{"compound": "orthorhombic IrPtCu9Al", "space_group": "Imm2", "method": "PW91", "mean density of states in a window of roughly ±0.4 eV centred on EF [states/eV per atom]": 0.372}
{"compound": "AlTaO4", "space_group": "P1", "system": "Cm order with 62% unlike pairs", "method": "r²SCAN", "total energy with respect to the Cmc21-ordered phase [meV atom⁻¹]": -75.91}
{"compound": "tetragonal RuAl2", "space_group": "I4/mmm", "method": "GGA-PBE", "heat of formation [eV atom⁻¹]": -0.7}
{"compound": "orthorhombic WVC2", "space_group": "Pmm2", "method": "GGA-PBEsol", "mean density of states in a window of roughly ±0.2 eV centred on EF [states/eV per atom]": 0.745, "Fermi velocity averaged over the Fermi surface [10⁵ m/s]": 2.944}
{"compound": "orthorhombic InAl3P2As2", "space_group": "Pmm2", "system": "-0.8% uniaxial deformation along [100]", "method": "GGA-PBE", "hole effective mass (harmonic mean over directions) [m_e]": 0.250, "E_strain [meV atom⁻¹]": 0.501, "σ_uniaxial (tensile > 0) [GPa]": -0.843}
{"compound": "ZrSiGe2S8", "space_group": "Immm", "method": "MACE-MPA-0 (machine-learned potential)", "V/N [Å³/atom]": 21}
{"compound": "hexagonal Au2AgSn", "space_group": "P-6m2", "method": "r²SCAN", "a-axis lattice constant [angstrom]": 4.259, "lattice parameter c [angstrom]": 5.547, "ρ_calc [g/cm3]": 11.82, "mean NN distance [angstrom]": 2.780, "shortest bond length from Sn to its first coordination sphere [angstrom]": 2.832, "longest Sn–neighbour distance in the first coordination sphere [angstrom]": 2.832}
{"compound": "hexagonal Ge3Si3N8", "space_group": "P-6", "system": "under biaxial strain of +1% in the (0001) plane", "method": "HSE06@PBE", "calculated minimum direct energy gap [eV]": 4.237}